[MACE-MPA-0 (machine-learned potential)] thenardite (Na2SO4) (Fddd), (010) surface, 9.8 Å film: surface energy per unit area = 0.46 J/m^2
[SevenNet-0 (machine-learned potential)] MgCd3ZnTe5 (R3m), (11-20) surface, 4.5 Å film: surface energy per unit area = 0.15 J/m^2
[PET-MAD-S 1.6 (machine-learned potential)] wurtzite InN, (10-10) slab, 12.4 Å thin film: surface energy per unit area = 1.40 J/m^2
[PBE+D3] orthorhombic ordered Ga0.5Al0.5P (Pmc2_1), (010) slab, 13.3 Å thin film (remark: doubtful: it includes the strain energy of another functional's geometry): surface energy per unit area = 1.04 J/m^2